| Formula | Symmetry | Functional | Remark | Hole mass (harmonic mean over directions) [m_e] |
|---|---|---|---|---|
| Li2ZnBr4 | P-42m | r2SCAN | - | 1.296 |
| GaInSSe | Pm | SCAN+rVV10 | - | 0.317 |
| In2OTe2 | I41md | HSE06 | doubtful | 0.280 |
| AgCs3Br2 | I4/mmm | r2SCAN | - | 0.730 |